Calculated properties

vapor-phase ligand metathesis of In(C2H5)2(CH3) with Zn(C2H5)2 giving In(C2H5)3 and Zn(C2H5)(CH3) / PW6B95-D3(BJ) on a saddle from the learned potential OrbMol-v2 (remark: not checked against measurements; DFT didn't confirm this saddle) / Eel(TS) − ΣE_el(isolated reactants) for the singlet path -35.6 kJ/mol
vapor-phase ligand metathesis of InF3 with SnCl4 giving InClF2 and SnCl3F / PW6B95-D3(BJ) on a saddle from the learned potential OrbMol-v2 (remark: not checked against measurements; DFT didn't confirm this saddle) / transition-state energy without ZPE or thermal corrections vs. the free reactants (singlet route, step 2 of 2) -91.7 kJ/mol
vapor-phase ligand metathesis of Co(CH2CHCH2)(CO)3 with BCl3 giving CoCl(CO)3 and BCl2CH2CHCH2 / PBE0-D3(BJ) on a saddle from the learned potential OrbMol-v2 (remark: not checked against measurements; DFT didn't confirm this saddle) / relative electronic energy of the TS, triplet path, referenced to infinitely separated reactants 93.0 kJ/mol
gas-phase oxidative addition of SiH4 to Cu(acac) to form CuH(SiH3)(acac), acac: acetylacetonate / PW6B95-D3(BJ) on a saddle from the learned potential OrbMol-v2 (remark: not checked against measurements; DFT didn't confirm this saddle) / relative electronic energy of the TS of elementary step 1 of 2, triplet path, referenced to infinitely separated reactants 209.2 kJ/mol / relative electronic energy of the TS of elementary step 2 of 2, triplet path, referenced to infinitely separated reactants 260.7 kJ/mol